First-principles data

Formula; Symmetry; System; Functional; Result
monoclinic In5N2P3; Cm; -3% biaxial strain in the (11-20) plane, other dimensions held; TPSS; DOS within ~0.2 eV of EF 0.074 states/eV per atom
half-Heusler ScAuSn; -; -; rev-vdW-DF2; B0 92 GPa